Crystal, Symmetry, System, Theory, Calculated smallest direct gap [eV], experiment
anti-ReO3 copper nitride, -, -, HSE06, 1.630, "Cu3N (Pm-3m): smallest direct gap 2.21 eV (film, deposited in pure N2 at 3.5 Pa, Tauc plot)"
GeSiO4, P63mc, at 10 GPa, HSE06@PBE, 6.610, -
ZrSnS2Se2, P3m1, -, GW (G0W0 from PBE), 1.913, -
cubic cadmium sulfide, F-43m, +3% biaxial strain in the (111) plane, GW (G0W0 from PBE), 1.537, "unstrained CdS (sphalerite, F-43m): band gap 2.42 eV (298 K)"